Task: estimate the r²SCAN+rVV10 result for a full inhibitor layer of ethanol (bound by EtOH + OH* → C2H5O* + H2O) on amorphous Ta<sub>2</sub>O<sub>5</sub> with 4.7 OH per 100 Å² of surface (1.27 nm² cell, 4.7 molecules per nm²) (remark: one patch of a glass that a learned potential made; the slab has a lower form).
Answer: mean length of the O-Ta bonds to the surface 2.02 Å, mean Bader charge of a molecule's largest adsorbed fragment -0.59 e and change in the cell's dipole moment from the uninhibited surface (positive if its positive end points outward) 0.45 e Å